First-principles data

1. a-InGaZnO$_{4}$ (low density, 5.53 g/cc), O atom (bonded to 2 In and 1 Ga; 3.27 Å from the defect) at an O vacancy holding one H (charge -1; as H on metal; the missing O was bonded to 1 In, 1 Ga and 2 Zn; nearest metals Ga at 1.9 Å, Zn at 2.0 Å, In at 2.2 Å, Zn at 2.7 Å and Ga at 3.5 Å): r2SCAN (remark: not checked against measurements; a learned potential made the glass; it may ionize in a larger cell; metals trap two of the electrons, and in HSE06 such forms are almost never as stable as charge +1; without the cell's charged background, about 0.2 eV higher per unit of positive charge; with the core hole its sign may differ) ΔE$_{B}$(O 1s, initial state) with respect to the pristine-film O average 0.01 eV, initial-state chemical shift of the O 1s XPS binding energy from the same atom's defect-free value 0.04 eV